## amorphous HfO2 film with TiN(001) top and bottom electrodes and 5.2 × 10¹⁴ cm⁻² of extra oxygen, O atom (bonded to 2 Ti at 1.85 to 2.08 Å and 1 Hf at 2.06 Å; 2.4 Å from the defect's centre; 1.5 Å outside the electrode's outer plane) at interstitial F (2.5 Å into the amorphous HfO2 from the electrode's outer plane) in a stack
r²SCAN ΔSCF results
remark: atoms' shifts narrowly missed their lab check; one small model of the interface; the stack has a lower, rebuilt form; includes a wider rearrangement of the stack; atoms move off their sites; the shift's zero is unsure by a few tenths of an eV
O 1s binding energy minus its average over sites 3 to 5.5 Å from the metal in amorphous HfO2 without the defect: -0.73 eV

## monoclinic HfO2(010) between Mo(110) electrodes, O atom (bonded to 2 Mo at 2.15 to 2.27 Å and 2 Hf at 2.17 to 2.21 Å; 1.6 Å into the monoclinic HfO2(010) from the electrode's outer plane) in a stack
r²SCAN ΔSCF results
remark: atoms' shifts narrowly missed their lab check; one small model of the interface; the shift's zero is unsure by a few tenths of an eV
oxygen 1s binding energy minus its average over the monoclinic HfO2(010) region 3 to 5.5 Å away from the metal: -0.29 eV

## melt-quenched amorphous InGaZnO4 (quench rate 3 K/ps), O atom (neighbours Ga at 1.91 Å (which has 4 O), In at 2.20 Å (4 O), In at 2.22 Å (6 O), In at 2.25 Å (5 O); 2.92 Å from the defect) at an O vacancy holding two H (charge 0; as two H on metals; the missing O was bonded to 3 Ga; nearest metals Ga at 1.6 Å, Ga at 2.1 Å, Ga at 2.8 Å, Ga at 2.9 Å and Zn at 3.3 Å)
r²SCAN ΔSCF results
remark: not checked against measurements; a learned potential made the glass; includes a lasting rearrangement of the glass
O 1s XPS binding energy shift vs. the mean over O atoms in the defect-free film: 0.20 eV

## bare Rh(111), O atom (bonded to 3 Rh of the surface) of reacted N2O (split into N2 (on Rh) and O (on Rh)), coverage 1.01 per nm²
PBEsol ΔSCF on r²SCAN+rVV10 geometries results
remark: not checked against measurements; other products may be lower
O 1s binding energy plus the adsorbate-free surface's work function minus the 1s binding energy of O bonded to N in gaseous N2O: -6.38 eV

## clean (-111)-oriented monoclinic ZrO2 surface, O atom (bonded to H and C, and to Zr of the surface) of intact adsorbed acetic acid, θ = 0.75 nm⁻²
PBEsol ΔSCF on r²SCAN+rVV10 geometries results
remark: not checked against measurements; at best metastable, as a reacted form is lower
ΔBE(O 1s) vs. O bonded to H and C in AcOH(g): -1.72 eV

## a-ZrO2/a-Al2O3 stack, O atom (bonded to 3 Zr at 2.06 to 2.12 Å; 4.9 Å from the defect's centre; 4.0 Å into the amorphous ZrO2 from the interface) at an O vacancy (charge 0; 0.3 Å into the amorphous Al2O3 from the interface) in a stack
HSE06 ΔSCF results
remark: atoms' shifts narrowly missed their lab check; one small model of the interface
O 1s BE shift vs. the same atom without the defect: 0.03 eV

## In-Ga-Zn oxide (amorphous, 2:2:1 metal atomic ratio), O atom (of a hydroxyl; neighbours In at 2.12 Å (which has 6 O), In at 2.25 Å (4 O), In at 2.43 Å (6 O); H at 0.969 Å; 0.97 Å from the defect) at interstitial H (charge -1; as a hydroxyl; nearest metals Ga at 2.7 Å, In at 2.7 Å, In at 2.8 Å, In at 2.9 Å and In at 3.1 Å)
LAK ΔSCF on r²SCAN geometries results
remark: a learned potential made the glass; metals trap two of the electrons, and in HSE06 such forms are almost never as stable as charge +1; without the cell's charged background, about 0.2 eV higher per unit of positive charge
O 1s XPS binding energy shift vs. the mean over O atoms in the defect-free film: 0.83 eV

## hydroxylated m-HfO2(-111) with terminal and bridging OH coverages of 2.3 and 2.3 nm⁻², O atom (bonded to C and Si, and to Hf of the surface; one of 2 alike) of intact adsorbed SiPh(OMe)3, θ = 0.76 nm⁻²
HSE06 ΔSCF on r²SCAN+rVV10 geometries results
remark: not checked against measurements
core-level O 1s binding-energy shift (relative to O bonded to C and Si in gaseous SiPh(OMe)3): -0.19 eV

## SiO2 on Si(001) under 1.5% biaxial tension, O atom (bonded to 3 Si at 1.75 to 1.92 Å; 2.6 Å from the defect's centre; 1.6 Å into the Si from the interface) at interstitial H (charge +1; 0.4 Å into the amorphous SiO2 from the interface) in a stack
r²SCAN ΔSCF on HSE06 geometries results
remark: atoms' shifts narrowly missed their lab check; one small model of the interface; includes a wider rearrangement of the stack
O 1s BE shift vs. the same atom without the defect: 2.01 eV

## bare TiN(100) surface, O atom (bonded to H, and to Ti of the surface) of intact adsorbed OH, θ = 0.86 nm⁻²
r²SCAN ΔSCF on r²SCAN+rVV10 geometries results
remark: not checked against measurements
O 1s binding energy shift relative to O bonded to 2 H in gas-phase H2O, with the work function of the adsorbate-free surface added: -6.01 eV
initial-state O 1s binding energy shift (vs. O bound to 2 H in gaseous H2O, work function of the adsorbate-free surface added): -1.55 eV
screening contribution ΔE_scr to the O 1s XPS shift from O with 2 H nearest neighbours in H2O vapour, after adding the surface's pre-adsorption work function: -4.46 eV

## Si(100)-2×1 surface saturated with H–Si–Si–OH dimers, all oriented the same way within a row, O atom (in Cl2MoO2; bonded to Mo, and to Si of the surface) of reacted MoO2Cl2 (inserted into a surface Si-Si bond), θ = 0.85 nm⁻²
PBEsol ΔSCF on r²SCAN+rVV10 geometries results
remark: not checked against measurements; other products may be lower; less sure, as electrons probably drifted into a level that the hole pulls down
O 1s BE shift (reference: O attached to Mo in MoO2Cl2 vapor): -2.82 eV

## (101) surface of α-cristobalite SiO2 with a single-silanol density of 4.9 nm⁻², O atom (in C6H21HfN3O4Ta; bonded to H and Ta; donating an H bond to O; one of 3 alike) of the adsorbed product of the step Ta-O-H* + Hf(NMe2)4 → Ta-O-Hf(NMe2)3* + HNMe2 (earlier: TaCl5 binds at O-H and loses Cl as HCl, then H2O replaces the grafted group's Cl with OH, releasing HCl (four times)), θ = 0.61 nm⁻²
PBEsol ΔSCF on r²SCAN+rVV10 geometries results
remark: not checked against measurements; the product may have lower forms
O 1s BE shift from O with 2 bonded H neighbors in H2O vapor: -3.16 eV

## In-Ga-Zn oxide (amorphous, 4:2:3 metal atomic ratio), O atom (neighbours Ga at 1.93 Å (which has 5 O), Zn at 1.93 Å (4 O), In at 2.13 Å (5 O); 3.11 Å from the defect) at an O vacancy holding two H (charge 0; as two H on metals; the missing O was bonded to 4 In; nearest metals In at 2.1 Å, In at 2.2 Å, In at 2.6 Å, In at 2.6 Å and In at 3.3 Å)
LAK ΔSCF on r²SCAN geometries results
remark: not checked against measurements; a learned potential made the glass
O 1s XPS binding energy shift vs. the mean over O atoms in the defect-free film: -0.69 eV

## In-Ga-Zn oxide (amorphous, 1:2:1 metal atomic ratio), O atom (neighbours Ga at 1.83 Å (which has 4 O), Ga at 1.86 Å (5 O), In at 2.13 Å (5 O)), defect-free, melt-quenched sample 3
HSE06 ΔSCF on r²SCAN geometries results
remark: not checked against measurements; a learned potential made the glass
O 1s XPS binding energy shift vs. the mean over O atoms in the defect-free film: 0.48 eV

## amorphous In-Ga-Zn oxide (In:Ga:Zn = 10:1:1), hydroxyl's O at interstitial H (charge -1; with two electrons trapped on metals)
r²SCAN ΔSCF results
remark: a learned potential made the glass; without the cell's charged background, about 0.2 eV higher per unit of positive charge; most sites may ionize in a larger cell; some sites aren't minima in HSE06; most sites include a lasting rearrangement of the glass; most sites are probably less stable than at charge +1
O 1s BE shift vs. the defect-free film's O mean (average of 17 sites): 1.48 eV
ΔBE(O 1s) relative to the O mean in the defect-free film (min of 17 sites): 0.45 eV
XPS binding-energy shift of O 1s from the oxygen average in the defect-free film (highest value among 17 sites): 2.20 eV
O 1s BE shift vs. the defect-free film's O mean (average of the 4 sites with 2 In as bonded neighbors): 1.19 eV
O 1s core-level binding energy shift relative to the O average in the defect-free film, averaged over the 3 sites bonded to 2 In and 1 Zn: 1.65 eV
O 1s BE shift vs. the defect-free film's O mean (average of the 7 sites with 3 In as bonded neighbors): 1.49 eV

## HfO2/SiO2 on Si(001), O atom (bonded to 2 Si at 1.64 to 1.68 Å with an angle of 126°; 2.7 Å from the defect's centre; 1.8 Å into the amorphous SiO2 from the SiO2/HfO2 interface nearest the channel's lower face) at an O vacancy (charge 0; 1.3 Å into the amorphous SiO2 from the Si/SiO2 interface at the channel's lower face) in a stack
PBEsol ΔSCF on HSE06 geometries results
remark: atoms' shifts narrowly missed their lab check; one small model of the interface
O 1s BE shift vs. the same atom without the defect: -0.44 eV
O 1s ΔBE, initial-state part (with defect minus without, same atom): -0.08 eV
final-state relaxation contribution to the O 1s BE shift vs. the same atom with no defect: -0.36 eV